First-principles data

Ba3Be3As2PH3 (space group R3, rhombohedral), (10-10)-plane biaxial strain: +0.8% | HSE06 hybrid DFT | computed band-gap energy 2.1 eV
delta-TaN (space group Fm-3m) | HISS | density of states within about 0.2 eV of the Fermi energy 0.301 states/eV per atom | ⟨v_F⟩ 12.15 10⁵ m/s